formula  space group  theory  result
hexagonal Ta4AuGaC2  P-6m2  DFT (r2SCAN)  imaginary dielectric function ε2 (interband only) at 0.5 eV 32; imaginary dielectric function ε2 (interband only) at 0.75 eV 41; imaginary dielectric function ε2 (interband only) at 1 eV 44; imaginary dielectric function ε2 (interband only) at 1.25 eV 35; imaginary dielectric function ε2 (interband only) at 1.5 eV 28; imaginary dielectric function ε2 (interband only) at 2 eV 21
orthorhombic NiSbTe  Pmn2_1  DFT (r2SCAN)  interband ε2 averaged over 800–2500 nm 27
tetragonal Mg8ZnIn5  I-4  DFT (r2SCAN)  free-carrier plasma frequency 5.06 eV; √⟨v_F²⟩ 7.66 ×10⁵ m/s; λ × ρ0 15.9 ×10⁻¹⁶ Ω m²; ħω_p,min 4.97 eV; plasma frequency along the direction where it is highest 5.10 eV; ρλ product along the best axis 15.4 ×10⁻¹⁶ Ω m²
C12H12Br4N2O4  C2/c  r2SCAN+rVV10  C–H nearest-neighbor distance 1.09 Å; C–O nearest-neighbor distance 1.22 Å; nearest-neighbour spacing d(C–C) 1.33 Å; C–N nearest-neighbor distance 1.35 Å; C–Br nearest-neighbor distance 1.89 Å
Y2Pd3Zn5  C2/c  DFT (r2SCAN)  formation energy -0.60 eV per atom
orthorhombic Nb13Pt3  Amm2  DFT (r2SCAN)  worst-axis resistivity scaling figure of merit ρ0 × λ 15.2 ×10⁻¹⁶ Ω m²
orthorhombic La6Au5In  Immm  DFT (r2SCAN)  DOS at EF 0.72 per eV per atom
monoclinic InSb2S4Cl  C2/m  r2SCAN+SOC  SOC-induced valence-band spin splitting 0.00 meV; valence-band spin-splitting strength αv 0.00 eV Å; CB spin splitting 0.00 meV; CB spin-splitting coefficient α 0.00 eV Å